| Formula | Space group | System | Method | Calculated band gap [eV] |
|---|---|---|---|---|
| Ca2Au3P | R-3m, No. 166 | - | HSE | 0.0 |
| LuSe5 | Cmcm, No. 63 | at 1.5 GPa | HSE06+D3(BJ) | 0.0 |
| Zr2Sn3Se10 | C2/m, No. 12 | +1.6% strain along [010], no Poisson relaxation | r2SCAN+D3(BJ) | 0.6 |
| C14H4S12 | P-1, No. 2 | under biaxial strain of -3% in the (001) plane, other dimensions fixed | HSE06+D3(BJ) | 1.9 |
| HfTiAu2 | C2/m, No. 12 | +3.6% uniaxial strain parallel to [100] | HSE | 0.0 |
| Ta3PdIr2 | P4/mmm, No. 123 | - | r²SCAN | 0.0 |
| MnFeCoNi | I-4m2, No. 119 | at 6 GPa | DFT-LDA | 0.0 |
| Ni2GeS4 | Fd-3m, No. 227 | - | TASK | 0.0 |